Calculated properties

With DD-PBE0 + transition-state theory with r2SCAN prefactors, we obtain for vacant O site in amorphous In–Ga oxide (In:Ga = 1:5) (180-atom supercell, sample 3) (remark: a learned potential made the glass; not checked against measurements; corrected for the glass's own relaxation) a log10 of the Arrhenius prefactor of the diffusivity in cm²/s for charge +2 between 100 and 400 °C of -0.9.

With HISS + transition-state theory with r2SCAN prefactors, we obtain for oxygen vacancy (V_O) in a-InGaZnO4 (168-atom supercell, sample 1) (remark: a learned potential made the glass; not checked against measurements) a log10 of the Arrhenius prefactor of the diffusivity in cm²/s for charge +2 between 100 and 400 °C of -0.9.

With DD-PBE0 + transition-state theory with r2SCAN prefactors, we obtain for V_O in a-In-Ga-Zn-O (In:Ga:Zn = 3:2:1) (174-atom supercell, sample 2) (remark: a learned potential made the glass; not checked against measurements; corrected for the glass's own relaxation) a log10 of the Arrhenius prefactor of the diffusivity in cm²/s for charge +2 between 100 and 400 °C of -0.7.

With HISS + transition-state theory with r2SCAN prefactors, we obtain for an O vacancy in amorphous In-Ga-Zn oxide (In:Ga:Zn = 2:1:3) (162-atom sample no. 4) (remark: a learned potential made the glass; not checked against measurements; corrected for the glass's own relaxation) a log10 of the Arrhenius prefactor of the diffusivity in cm²/s for charge +2 between 100 and 400 °C of -1.2.

With HISS + transition-state theory with r2SCAN prefactors, we obtain for H at an interstitial site in amorphous In-Ga-Zn oxide (In:Ga:Zn = 1:1:4 at. ratio) (156-atom supercell, sample 2) (remark: a learned potential made the glass; the activation energy is too high, to judge by measurements) a log10 of the Arrhenius prefactor of the diffusivity in cm²/s for charge +1 between 100 and 400 °C of -2.0.

With DD-PBE0 + transition-state theory with r2SCAN prefactors, we obtain for an O vacancy in amorphous In-Ga oxide (In:Ga = 1:2) (180-atom sample no. 7) (remark: a learned potential made the glass; not checked against measurements) a log10 of the Arrhenius prefactor of the diffusivity in cm²/s for charge +2 between 100 and 400 °C of -0.8.

With HSE06 + transition-state theory with r2SCAN prefactors, we obtain for a-Ga2O3 with interstitial H (180-atom supercell, sample 6) (remark: a learned potential made the glass; the activation energy is too high, to judge by measurements) a log10 of the Arrhenius prefactor of the diffusivity in cm²/s for charge +1 between 100 and 400 °C of -1.4.

Calculations on H at an interstitial site in amorphous In-Ga-Zn oxide (In:Ga:Zn = 1:3:6 at. ratio) (154-atom supercell, sample 2) with r2SCAN + transition-state theory (remark: a learned potential made the glass; the activation energy is too high, to judge by measurements) yield a log10 of the Arrhenius prefactor of the diffusivity in cm²/s for charge +1 between 100 and 400 °C of -0.7.